Computed values

| Formula | Space group | Functional | Result |
|---|---|---|---|
| cubic InN(331) surface | - | r²SCAN+rVV10 | E$_{surf}$ 2.03 J/m2 |
| HfLaKO$_{4}$ | P4/nmm | r²SCAN | average volume per atom 16.2 Å³ per atom |
| W2SCl2 | Cmcm | HSE | calculated band-gap energy 2.06 eV |
| Pa$_{2}$C$_{2}$BrCl | P4mm | BEEF-vdW | magnetic moment 0.00 Bohr magnetons per atom |